PBEsol predicts that TaCo$_{4}$Al$_{5}$ intermetallic (P4/mmm) has a bulk modulus B$_{0}$ of 186 GPa.
HSE06 gives V$_{\mathrm{Cu}}^{0}$ in Cu$_{2}$MnGaSe$_{4}$ (copper manganese gallium selenide) (I$\bar{4}$2m) (supercell size: 32 atoms) a total spin magnetic moment of the cell of 15 μ_B and a highest spin magnetic moment among all atomic sites of 4.260 μ_B.
MACE-MPA-0 (machine-learned potential) gives V$_{\mathrm{Ca}}^{0}$ in Ca$_{2}$Pd$_{9}$Sb$_{4}$ (calcium palladium antimonide) (P$\bar{3}$m1) (relative to the pure elements, supercell of 45 atoms) a ΔE$_{f}$ of 2.46 eV.
PBEsol+SOC gives GdCuGa$_{3}$ intermetallic (I4mm) a DOS near E$_{F}$ (about ±0.2 eV) of 0.326 states/eV per atom, a highest spin magnetic moment among all atomic sites of 6.748 μ_B and a largest magnitude of the atomic orbital moment μ$_{L}$ of 0.075 μ_B.
MACE-MPA-0 (machine-learned potential) gives In$_{4}$Ga$_{4}$As$_{5}$Sb$_{3}$ (Amm2) a shear modulus (VRH average) of 22.60 GPa, an E$_{Hill}$ of 58.82 GPa, a ν (Hill average) of 0.301 and a Vickers hardness (empirical model) of 3.412 GPa.
PBEsol predicts that the (010) face of V$_{5}$MnRu$_{6}$ intermetallic (Cmmm) (12.6-Å-thick slab) (remark: not the ground state) has a net spin moment of 0.33 Bohr magnetons per atom.
r2SCAN predicts that Ru$_{2}$Co$_{3}$Al$_{5}$ intermetallic (P4/mmm) has a length of lattice vector a of 2.896 Å, a lattice parameter c of 14.47 Å, a D$_{calc}$ of 7.030 g/cc, an average nearest-neighbour interatomic distance of 2.495 Å and a minimum distance between any two atoms of 2.470 Å.
r2SCAN gives Mn$_{\mathrm{Ti}}$ in CaTi$_{2}$O$_{4}$ (calcium titanium oxide) (Cmcm) (substitution level 1/12) a ΔE$_{sub}$ of 1.78 eV.